First-principles data

Crystal; Space group; Case; Method; Remark; Result
HfGeO4; Cmmm; -; SevenNet-0+D3(BJ) (machine-learned potential); without LO-TO splitting; highest zone-center phonon frequency 785 cm⁻¹
Sr2Ni6Sn; C2/m; -; DFT-HSE06; -; density of states within about 0.2 eV of the Fermi level 0.294 states/eV per atom
C9H9NO2; P-1; under biaxial strain of +2.4% in the (001) plane, other dimensions fixed; rVV10; -; mean electron effective mass 1.52 electron masses
ZrNb2Mn; P4/mmm; -; AM05; -; "density of states within about 0.2 eV of the Fermi level 0.981 states/eV per atom; mean Fermi velocity 3.385 10⁵ m/s"